Calculated properties

At the HSEsol level, the (001) face of Sc$_{2}$TaNbGe$_{2}$ (P$\bar{4}$m2) (slab thickness = 14.7 Å) (remark: doubtful: it includes the strain energy of another functional's geometry) shows a specific surface energy of 1.18 J/m2.
According to DFT (LDA), the (11$\bar{2}$0) face of RbZnP (P$\bar{6}$m2) (slab thickness = 6.1 Å) (remark: doubtful: it includes the strain energy of another functional's geometry) has a specific surface energy of 0.57 J/m2.
At the DFT-r2SCAN level, the (010) face of ordered In$_{0.25}$Al$_{0.75}$Sb (Cm) (slab thickness = 4.4 Å) shows a specific surface energy of 0.49 J/m2.
At the AM05 level, the (110) surface of ZrGeO4 (I41/amd) (11.9 Å film) (remark: doubtful: it includes the strain energy of another functional's geometry) shows a specific surface energy of 1.06 J/m2.
According to PET-OMat-S (machine-learned potential), the (11$\bar{2}$0) face of SrAg$_{2}$Zn (R$\bar{3}$m) (slab thickness = 6.8 Å) has a specific surface energy of 0.62 J/m2.
At the MEAM (force field) level, the (100) face of Pd$_{2}$Al (Pnma) (slab thickness = 10.8 Å) shows a specific surface energy of 1.57 J/m2.
According to HSEsol, the (010) face of Rb$_{2}$Au$_{2}$SeTe (Amm2) (slab thickness = 14.0 Å) (remark: doubtful: it includes the strain energy of another functional's geometry) has a specific surface energy of 0.15 J/m2.
At the HISS+SOC level, the (001) face of Tl$_{2}$TiCl$_{2}$Br$_{4}$ (C2/m) (slab thickness = 11.7 Å) (remark: doubtful: it includes the strain energy of another functional's geometry) shows a specific surface energy of 0.04 J/m2.
According to DFT-r2SCAN, the (101) surface of Ta5Cu4Ge4 (I4/m) (3.4 Å film) has a specific surface energy of 2.25 J/m2.
At the HSE12 level, the (100) face of LaRu$_{2}$GeSi (I4mm) (slab thickness = 4.2 Å) (remark: doubtful: it includes the strain energy of another functional's geometry) shows a specific surface energy of 2.12 J/m2.
According to HISS, the (001) face of Zr$_{6}$N$_{2}$O (Pnnm) (slab thickness = 14.6 Å) (remark: doubtful: it includes the strain energy of another functional's geometry) has a specific surface energy of 2.35 J/m2.
According to SevenNet-0 (machine-learned potential), the (11-20) surface of Ir2Co3Ag (P3m1) (5.3 Å film) has a specific surface energy of 2.15 J/m2.